Simulation summary

Task: estimate the PBEsol result for the (101) face of GaPtSi (P4/nmm) (10.1 Å film).
Answer: surface energy 1.06 J/m²

Task: estimate the PBEsol result for the (10$\bar{1}$0) face of CoRu$_5$ (R32) (8.0 Å film).
Answer: surface energy 3.71 J/m²

Q: What does WC give for the (001) face of Cs$_2$F$_4$Hg (I4/mmm) (14.2 Å film) (remark: doubtful: it includes the strain energy of another functional's geometry)?
A: The surface energy is 0.17 J/m².

Q: What does HISS give for the (001) face of C$_3$Mg$_2$ (Pnnm) (5.6 Å film) (remark: doubtful: it includes the strain energy of another functional's geometry)?
A: The surface energy is 1.14 J/m².

Task: estimate the HISS result for the (111) face of Cu$_3$Ge (Pm$\bar{3}$m) (14.8 Å film) (remark: doubtful: it includes the strain energy of another functional's geometry).
Answer: surface energy 0.97 J/m²

Task: estimate the PBEsol result for the (10$\bar{1}$0) face of AlCu$_2$ (P$\bar{3}$m1) (3.6 Å film).
Answer: surface energy 1.79 J/m²

Q: What does PBEsol give for the (110) face of CdHgTe$_2$ (I$\bar{4}$2d) (13.8 Å film)?
A: The surface energy is 0.22 J/m².

Q: What does HISS give for the (10$\bar{1}$0) face of Pd$_2$SnY (P6$_3$/mmc) (11.8 Å film) (remark: doubtful: it includes the strain energy of another functional's geometry)?
A: The surface energy is 1.51 J/m².

Task: estimate the MACE-MPA-0 (machine-learned potential) result for the (100) face of Fe$_4$GaZn (C2/m) (10.5 Å film).
Answer: surface energy 2.25 J/m²

Q: What does PBEsol give for the (100) face of Np (P4/nmm) (9.1 Å film)?
A: The surface energy is 2.18 J/m².

Task: estimate the PBEsol result for the (0001) face of trigonal Te (11.9 Å film).
Answer: surface energy 0.33 J/m²

Task: estimate the PBEsol result for the (001) surface of MoIr2 (I41/amd) (17.3 Å film).
Answer: surface energy 3.65 J/m²